Simulation summary

r2SCAN+rVV10 gives a free-standing (110) film of 6 cation layers cut from rutile (P42/mnm) TiO2 (2×1 cell, bare, doped with 1 Ca for Ti and 1 O vacancy per 38 Å² cell, dopants in the second cation layer) (remark: this method missed its lab check; includes a move of the O vacancy to the surface) a segregation energy of Ca from the film's middle, negative if favorable of 0.093 eV per Ca.

r2SCAN+rVV10 predicts that a free-standing (001) film of 6 cation layers cut from monoclinic (P21/c) HfO2 (2×1 cell, bare, doped with 1 Ca for Hf and 1 O vacancy per 53 Å² cell, dopants in the outermost cation layer) (remark: this method missed its lab check) has a segregation energy of Ca from the film's middle, negative if favorable of -2.742 eV per Ca.